Simulation summary

AgHgAlTe<sub>3</sub> in Cm; HSE06 hybrid DFT; ρ: 6.145 g/cm^3; average distance from each atom to its closest neighbor: 2.676 angstrom; length of lattice vector a: 14.92 angstrom; unit cell dimension b: 4.457 angstrom; c: 6.478 angstrom; lattice parameter β (conventional cell): 115.7 degrees
Pb3SnO in Pm-3m; r2SCAN meta-GGA; ρ: 9.794 g/cm^3; average distance from each atom to its closest neighbor: 2.730 angstrom; length of lattice vector a: 5.043 angstrom; average of the 2 shortest interatomic distances from the Pb site: 2.521 angstrom
HgIn<sub>2</sub>Se<sub>2</sub>Te<sub>2</sub> in C2; HSE06 hybrid DFT; ρ: 6.055 g/cm^3; average distance from each atom to its closest neighbor: 2.684 angstrom; length of lattice vector a: 8.613 angstrom; unit cell dimension b: 12.03 angstrom; c: 6.183 angstrom; lattice parameter β (conventional cell): 133.8 degrees
Sc<sub>2</sub>TiGeO<sub>7</sub> in Cm; r2SCAN meta-GGA; ρ: 3.783 g/cm^3; average distance from each atom to its closest neighbor: 1.836 angstrom; length of lattice vector a: 6.477 angstrom; unit cell dimension b: 8.811 angstrom; c: 5.065 angstrom; lattice parameter β (conventional cell): 101.8 degrees
V<sub>2</sub>S<sub>3</sub>Se in Pm; r2SCAN+D3(BJ); ρ: 4.240 g/cm^3; average distance from each atom to its closest neighbor: 2.371 angstrom; length of lattice vector a: 5.554 angstrom; unit cell dimension b: 3.208 angstrom; c: 6.359 angstrom; lattice parameter β (conventional cell): 106.7 degrees
Rb<sub>4</sub>Li<sub>4</sub>Te<sub>3</sub>Se in I4mm; HSE06 hybrid DFT; ρ: 3.701 g/cm^3; average distance from each atom to its closest neighbor: 3.025 angstrom; length of lattice vector a: 6.888 angstrom; c: 15.72 angstrom; mean nearest-neighbour (NN) distance of tellurium for a coordination number of 4: 2.884 angstrom; mean nearest-neighbour (NN) distance of selenium for a coordination number of 4: 2.673 angstrom
ZrTa<sub>2</sub>Ti<sub>3</sub> in P4/mmm; r2SCAN meta-GGA; ρ: 8.931 g/cm^3; average distance from each atom to its closest neighbor: 2.845 angstrom; length of lattice vector a: 3.445 angstrom; c: 9.350 angstrom; avg. 1NN shell distance (Ti site): 3.055 angstrom
Mo4GeSn3 in P-43m; r2SCAN meta-GGA; ρ: 5.892 g/cm^3; average distance from each atom to its closest neighbor: 2.571 angstrom; length of lattice vector a: 6.118 angstrom; average of the 4 shortest interatomic distances from the Mo site: 2.652 angstrom
Cs<sub>2</sub>HgI in Cmcm; r2SCAN meta-GGA; ρ: 4.348 g/cm^3; average distance from each atom to its closest neighbor: 3.650 angstrom; length of lattice vector a: 5.490 angstrom; unit cell dimension b: 30.61 angstrom; c: 5.393 angstrom; average of the 6 shortest interatomic distances from the I site: 3.863 angstrom
Pb<sub>3</sub>Hg<sub>2</sub>Se<sub>5</sub> in R3m; r2SCAN meta-GGA; ρ: 6.696 g/cm^3; average distance from each atom to its closest neighbor: 2.774 angstrom; length of lattice vector a: 4.362 angstrom; c: 64.00 angstrom; average of the 4 shortest interatomic distances from the Pb site: 2.987 angstrom
LiZrPtIn in F-43m, -1% biaxial strain in the (001) plane; r2SCAN meta-GGA; ρ: 9.921 g/cm^3; average distance from each atom to its closest neighbor: 2.810 angstrom; minimum distance from In to its nearest neighbors: 2.810 angstrom; largest In–ligand distance in the first coordination shell: 2.810 angstrom; lattice strain perpendicular to the (001) planes: 1.145 %
TlSbBr<sub>6</sub> in C2/m; DFT (PBEsol); ρ: 4.551 g/cm^3; average distance from each atom to its closest neighbor: 2.683 angstrom; length of lattice vector a: 10.26 angstrom; unit cell dimension b: 8.287 angstrom; c: 8.348 angstrom; lattice parameter β (conventional cell): 124.1 degrees